Computed values

AlY<sub>2</sub>Sc<sub>3</sub>N<sub>6</sub> (Cm, No. 8)
functional: PBEsol
average distance from the Y site to its 6 nearest neighbors: 2.350 Å

YTaO<sub>4</sub> (yttrium tantalate) (C2/m, No. 12)
functional: PBEsol
average distance from the Y site to its 6 nearest neighbors: 2.256 Å